First-principles data

We ran OFR2 on Au$_{2}$Sn in Fm$\bar{3}$m, cubic and found that its calculated band-gap energy is 0.00 eV.

When CaLaNi$_{4}$As$_{4}$ in P4/mmm, tetragonal is calculated with SevenNet-0 (machine-learned potential), the lowest optical phonon frequency at Γ (imaginary shown as negative) is -38.86 cm⁻¹.